{"formula": "rhombohedral titanium platinum germanide (TiPtGe)", "sg": "R3m", "case": "neutral antisite Pt on the Ge sublattice (PtGe), -0.5% biaxial (111) strain, 24-atom supercell, elemental reference states", "xc": "PBEsol", "formation enthalpy [eV]": 2.42}
{"formula": "cubic Au-In-Ga compound AuInGa", "sg": "F-43m", "xc": "PBEsol", "lattice parameter a [Å]": 6.336}
{"formula": "monoclinic Cd₂Zn₃S₄Se", "sg": "Cm", "case": "As substituting for S (AsS) (site 4 of 4), 1 in every 12 substituted", "xc": "PBE+D3(BJ)", "remark": "doubtful", "total spin magnetic moment of the cell [μ_B]": 0.298, "maximum site-projected spin moment [μ_B]": 0.045}
{"formula": "gallium antimonide (GaSb)", "case": "(110) surface, 8.8 Å slab", "xc": "revPBE", "ionization energy [eV]": 4.33, "experiment": "ionisation energy = 4.76 eV (single crystal, (110) face, photoelectric threshold)"}
{"formula": "tetragonal TiBrCl(100)", "sg": "P4/nmm", "case": "9.2 Å slab", "xc": "HSE06", "theoretical band gap Eg [eV]": 2.65}
{"formula": "tetragonal lanthanum iridium silicide (LaIrSi₃)", "sg": "I4mm", "case": "(100) surface, 4.3 Å slab", "xc": "r2SCAN", "electron work function [eV]": 4.15}
{"formula": "trigonal MoSSe", "sg": "P3m1", "case": "Sb substituting for Mo (SbMo) (site 4 of 4), 8.33% Sb-doped", "xc": "PBE+D3(BJ)", "lattice parameter a [Å]": 3.251, "lattice parameter c [Å]": 24.71, "average of the 6 shortest interatomic distances from the doping site [Å]": 2.646, "per-atom volume change ΔV/V0 [%]": 2.227}
{"formula": "rhombohedral SnGeSTe(11-20)", "sg": "R3m", "case": "8.3 Å slab", "xc": "r2SCAN", "remark": "doubtful: it includes the strain energy of another functional's geometry", "surface energy σ [J m⁻²]": 0.15}